First-principles data

Compound & Case & Method & Shortest Ag-Mo distance [Å] & Bader charge of the Ag solute [e] & Expansion normal to the boundary, relative to the clean one [Å] \\
\hline
Ag at the Σ11 (332)[1-10] symmetric tilt grain boundary in bcc Mo & substituting for Mo, 4.3 solute atoms per nm² & DFT (r2SCAN) & 2.62 & -0.74 & 0.07 \\